Simulation summary

r2SCAN+rVV10 predicts that the reaction Ru(dmbd)(CO)3 → Ru(dmbd)(CO)2* + CO* (Ru(dmbd)(CO)3 = tricarbonyl(2,3-dimethylbutadiene)ruthenium) at a full inhibitor layer of bis(dimethylamino)dimethylsilane (bound by SiMe2(NMe2)2 → SiC6H17N2* + ½ H2; 1.9 per nm²), less one molecule per cell, on bare Ru(0001) surface (supercell area of 1.57 nm²) has a shorter of the two Ru-C distances involved in the reaction at the transition state of 2.00 Å, a longer reacting Ru-C distance at the transition state of 2.75 Å and a distance between the two reacting ruthenium atoms at the transition state of 2.81 Å.